LiSr2PO in P4/mmm by DFT-HSE06 -> mass density 3.738 g/cc, avg. NN distance rNN 2.462 Å, unit-cell parameter a 4.984 Å, lattice parameter c 4.098 Å, average of the 12 shortest interatomic distances from the P site 3.326 Å
ScTaO4 in P21/c by DFT-r2SCAN -> mass density 6.714 g/cc, avg. NN distance rNN 1.994 Å, unit-cell parameter a 5.719 Å, b 4.784 Å, lattice parameter c 5.688 Å, conventional unit cell angle β 112.9 °
TaMoRu3Co3 in P4mm, No. 99 by DFT-r2SCAN -> mass density 12.16 g/cc, avg. NN distance rNN 2.583 Å, unit-cell parameter a 3.731 Å, lattice parameter c 7.422 Å, average of the 12 shortest interatomic distances from the Mo site 2.639 Å
NaAlS2 in R3m, No. 160 by DFT-r2SCAN -> mass density 2.632 g/cc, avg. NN distance rNN 2.536 Å, unit-cell parameter a 3.536 Å, lattice parameter c 19.94 Å, average of the 6 shortest interatomic distances from the Al site 2.434 Å
Be2Zn2SeS3 in Cm by DFT-r2SCAN -> mass density 3.826 g/cc, avg. NN distance rNN 2.182 Å, unit-cell parameter a 12.17 Å, b 3.667 Å, lattice parameter c 6.385 Å, conventional unit cell angle β 99.40 °
AlZr2Ti in P4/mmm, No. 123 by DFT-r2SCAN -> mass density 5.361 g/cc, avg. NN distance rNN 3.015 Å, unit-cell parameter a 3.077 Å, lattice parameter c 8.419 Å, average of the 12 shortest interatomic distances from the Al site 3.027 Å
ScAu3Al2 in P4/mmm by DFT-r2SCAN -> mass density 11.17 g/cc, avg. NN distance rNN 2.772 Å, unit-cell parameter a 3.217 Å, lattice parameter c 9.913 Å, average of the 14 shortest interatomic distances from the Au site 2.999 Å
HgZn4Te4S in I-4, No. 82 by DFT-PBEsol -> mass density 6.183 g/cc, avg. NN distance rNN 2.507 Å, unit-cell parameter a 9.477 Å, lattice parameter c 6.007 Å, average distance between S and its 4 nearest neighbours 2.354 Å, average distance between Te and its 4 nearest neighbours 2.670 Å
Sr3CaCl8 in I4/mmm, No. 139 by DFT-HSE06 -> mass density 2.917 g/cc, avg. NN distance rNN 2.969 Å, unit-cell parameter a 6.938 Å, lattice parameter c 13.87 Å, average of the 10 shortest interatomic distances from the Cl site 3.283 Å
CaCu3B in P-6m2, No. 187 by DFT-r2SCAN -> mass density 5.639 g/cc, avg. NN distance rNN 2.315 Å, unit-cell parameter a 5.049 Å, lattice parameter c 3.221 Å, average of the 2 shortest interatomic distances from the Cu site 2.165 Å
MgCu3B in P6_3/mmc, No. 194 by DFT-r2SCAN -> mass density 6.324 g/cc, avg. NN distance rNN 2.179 Å, unit-cell parameter a 5.604 Å, lattice parameter c 4.358 Å, average of the 2 shortest interatomic distances from the Cu site 2.066 Å
Rb2LiYBr6 elpasolite by DFT-HSE06 -> mass density 3.706 g/cc, avg. NN distance rNN 2.972 Å, unit-cell parameter a 11.02 Å, average of the 2 shortest interatomic distances from the Br site 2.754 Å [observed: Rb2LiYBr6 (phase not stated): density 3.8 g/cm³ (Ce-doped)]
LaPtNiZn in R3m, No. 160 by DFT-r2SCAN -> mass density 9.726 g/cc, avg. NN distance rNN 2.605 Å, unit-cell parameter a 4.301 Å, lattice parameter c 14.65 Å, average of the 10 shortest interatomic distances from the Pt site 2.801 Å
MgGeO3 in R32, No. 155 by DFT-r2SCAN -> mass density 5.015 g/cc, avg. NN distance rNN 1.924 Å, unit-cell parameter a 4.992 Å, lattice parameter c 13.34 Å, average of the 6 shortest interatomic distances from the Ge site 1.918 Å [observed: MgGeO3 (ilmenite, R-3): density 4.97 g/cm³]
Ge7S2Se2Te3 in R-3m, No. 166 by DFT-r2SCAN -> mass density 5.674 g/cc, avg. NN distance rNN 2.825 Å, unit-cell parameter a 4.046 Å, lattice parameter c 68.96 Å, average of the 6 shortest interatomic distances from the Ge site 2.857 Å
rock-salt PbTe in Fm-3m, +0.75% uniaxial strain along [110] by DFT-r2SCAN -> mass density 7.946 g/cc, avg. NN distance rNN 3.267 Å, d_min(Te–first shell) 3.267 Å, maximum distance from Te to its first-shell neighbors 3.273 Å, mean ε_trans -0.227 % [observed: unstrained PbTe (Fm-3m): density 8.16 g/cm³ (given as specific gravity)]
InSbSeTe2 in C2/m, No. 12 by r2SCAN+D3(BJ) -> mass density 6.225 g/cc, avg. NN distance rNN 2.840 Å, unit-cell parameter a 20.21 Å, b 4.148 Å, lattice parameter c 7.308 Å, conventional unit cell angle β 96.35 °
Mo2SiGe in P2/m, No. 10 by DFT-PBEsol -> mass density 8.261 g/cc, avg. NN distance rNN 2.530 Å, unit-cell parameter a 2.822 Å, b 3.927 Å, lattice parameter c 5.379 Å, conventional unit cell angle β 99.39 °
ZrSn5O3 in P31m, No. 157 by DFT-r2SCAN -> mass density 5.915 g/cc, avg. NN distance rNN 2.421 Å, unit-cell parameter a 5.470 Å, lattice parameter c 7.940 Å, Sn-site bond distance averaged over the first neighbor shell 3.372 Å
Sn2Ge3Se2Te2S in Cm, No. 8 by DFT-PBEsol -> mass density 5.929 g/cc, avg. NN distance rNN 2.685 Å, unit-cell parameter a 12.98 Å, b 5.888 Å, lattice parameter c 9.188 Å, conventional unit cell angle β 134.1 °
Na2ZnSnS4 in I-42m, No. 121 by DFT-HSE06 -> mass density 2.973 g/cc, avg. NN distance rNN 2.470 Å, unit-cell parameter a 5.502 Å, lattice parameter c 13.22 Å, average distance between Na and its 4 nearest neighbours 2.726 Å
Nb2Mn3Sn in R-3m, No. 166 by DFT-r2SCAN -> mass density 8.264 g/cc, avg. NN distance rNN 2.685 Å, unit-cell parameter a 5.064 Å, lattice parameter c 12.74 Å, average of the 6 shortest interatomic distances from the Sn site 2.578 Å
SbP3S2Se4 in Cm, No. 8 by rVV10 -> mass density 4.090 g/cc, avg. NN distance rNN 2.364 Å, unit-cell parameter a 13.93 Å, b 3.707 Å, lattice parameter c 9.409 Å, conventional unit cell angle β 96.38 °
In2Sn2IBr5 in Cm, No. 8 by DFT-HSE06 -> mass density 4.194 g/cc, avg. NN distance rNN 2.956 Å, unit-cell parameter a 14.59 Å, b 4.445 Å, lattice parameter c 12.84 Å, conventional unit cell angle β 109.2 °